First-principles data

[DFT (PBEsol)] MoWO₆ (P4/mmm), at 4 GPa: density of states within about 0.2 eV of the Fermi level = 0.075 states/eV per atom